{"compound": "Ga2Al3P2As3", "space_group": "Imm2", "system": "-2% biaxial strain in the (100) plane", "method": "PBE", "longest distance from As to its first shell of neighbours [Å]": 2.460, "strain normal to the (100) plane [%]": 1.221}
{"compound": "PbSiP2", "space_group": "P3m1", "system": "-1.6% biaxial strain in the (0001) plane", "method": "PBE+D3", "energy relative to the unstrained cell [meV/atom]": 5.542, "mean in-plane stress, positive in tension [GPa]": -2.188}